First-principles data

HSE06 hybrid DFT gives Pb₆HfO₈ in Fm-3m, #225 a computed band gap of 0.82 eV. HSE12 predicts that MgZn₂S₃ in P3m1, #156 (P = 1 GPa) has a computed band gap of 3.99 eV. LAK predicts that SnZn₃Se₂Te₂ in Amm2, #38 has an average volume per atom of 29.4 Å^3/atom. DFT (PBEsol) predicts that Li₂PbGeS₃Se in Cm, #8 (-1% equibiaxial strain in (010)) has a strain energy of 1.018 meV per atom and an average in-plane normal stress (+ tensile, − compressive) of -0.787 GPa. HSE06 hybrid DFT predicts that ScAgZnAl in F-43m, #216 (at the lattice parameters of ScCuZnAl) has a lowest q = 0 optical phonon frequency ν_opt (minus sign if imaginary) of 143.8 cm-1. BEEF-vdW gives Hf₂WPd in P4/mmm, #123 a θD from the mean sound velocity of 258.5 K. HSE06 hybrid DFT gives NbRh in P4/mmm (+1.2% shear strain between [100] and [001]) (remark: without LO-TO splitting) a highest Γ-point phonon frequency of 224 cm-1. DFT (PBEsol) gives Be₂Zn₄Se₂Te₃S in Cm, #8 (remark: doubtful) a low-frequency dielectric constant of 10.0.